First-principles data

clean strained Si(001)-(2×1), ε_∥ = −1.5%, reaction GeH4(g) → GeH3* + H* (dissociative adsorption) at the two atoms of one dimer (bare Si and bare Si), 2.29 nm² surface cell | HSE06-D3(BJ)//r2SCAN+rVV10 (remark: r2SCAN+rVV10 missed its lab check on barriers) | energy barrier measured from the adsorbed state: 0.37 eV | transition state energy with respect to the isolated reactants: -0.18 eV | barrier for the reverse reaction: 2.26 eV
methylated amorphous SiO2 (a model of SiOCH), with 2.8 Si-CH3 and 1.4 OH per nm², reaction O-H* + Ru(EtCp)(NC4H4) → O-Ru(EtCp)* + pyrrole (Ru(EtCp)(NC4H4) = (ethylcyclopentadienyl)(pyrrolyl)ruthenium), 1.45 nm² cell | ωB97M-V//r2SCAN+rVV10 (remark: r2SCAN+rVV10 missed its lab check on barriers; one patch of a glass that a learned potential made; the slab may have a lower form) | reaction barrier from the adsorbed state: 1.35 eV | TS energy relative to separated reactants: 0.27 eV